Simulation summary

We ran LDA on C (space group Fd-3m) and found that its polycrystalline shear modulus in the Voigt-Reuss-Hill approximation is 540.5 GPa, its Hill Young's modulus EH is 1169 GPa, its single-crystal elastic constant C11 is 1098 GPa, its single-crystal elastic constant C12 is 150.1 GPa, its single-crystal elastic constant C44 is 589.9 GPa and its Voigt-Reuss-Hill Poisson ratio ν_VRH is 0.082. As measured, it has a shear modulus of 511.1 GPa (diamond, single crystal, unrelaxed, resolved on {111}<110> slip system, from measured elastic constants), a Young's modulus of 1200 GPa (diamond, approximate value), a C11 of 1076.4 GPa (cubic, 298 K), a C12 of 125 GPa (diamond, single crystal, 298 K, adiabatic), a C44 of 577.4 GPa (cubic, 298 K) and a Poisson's ratio of 0.07 (diamond, CVD). When a Ge atom occupying a Ga lattice site in ordered Sc0.8Ga0.2N (space group R-3m) (1-in-4 replacement) is calculated with PBEsol, the a-axis lattice constant is 3.132 Å, the lattice parameter c is 38.10 Å, the doped-site bond distance d_avg, averaged over the 6 nearest neighbours is 2.103 Å and the change in cell volume per atom is -0.389 %.